{"formula": "ZrWGe4", "sg": "P6_422, #181", "case": "slab: large", "xc": "RPBE", "remark": "+0.04 eV on another face", "RPBE adsorption energy difference E_ads(H) − E_ads(N) [eV]": 0.44}